First-principles data

Q: What does optB88-vdW give for intermetallic AgCo4Ni3 (space group P3m1) (biaxial ε_∥ = -1.5%, (0001) plane)?
A: The density of states within about 0.2 eV of the Fermi level is 1.020 states/eV per atom, the spin polarisation near the Fermi level is -66.77 % and the largest spin moment on one atom is 1.634 μB.

Q: What does HSE give for Co7Ni5 (space group Pmm2)?
A: The density of states within about 0.4 eV of the Fermi level is 0.329 states/eV per atom, the spin polarisation near the Fermi level is -38.33 % and the largest spin moment on one atom is 2.073 μB.

Q: What does MS-PBEl give for B2CaS4 (space group Cccm) (remark: doubtful)?
A: The hole mass (harmonic mean over directions) is 0.692 m_e.

Q: What does PBE0 give for magnesium lead tin sulfide (MgPb3Sn2S6) (space group P3m1)?
A: The computed band gap is 0.88 eV.

Q: What does r²SCAN give for C4OZr5 (space group R-3m)?
A: The lattice constant a is 3.326 Å, the lattice constant c is 40.54 Å, the density is 6.673 g/cm³ and the mean distance to the nearest neighbour is 2.304 Å.

Task: estimate the GGA-PBEsol result for BCd3N3 (space group P4/mmm).
Answer: density of states within about 0.2 eV of the Fermi level 0.082 states/eV per atom, shear modulus (Hill average) 31.25 GPa, Young's modulus (Hill average) 86.15 GPa, elastic constant C11 204.4 GPa, elastic constant C12 95.38 GPa and elastic constant C13 73.48 GPa

Task: estimate the rev-vdW-DF2 result for InGa7Se7S (space group P3m1) (+2% biaxial strain in the (0001) plane) (remark: doubtful: the gap is so narrow that the bands may be inverted).
Answer: electron effective mass 0.07 m_e

Task: estimate the HSE result for a 2D slab of ordered SnSe0.75Te0.25 (under an in-plane biaxial strain of +0.75%).
Answer: ionization potential 4.72 eV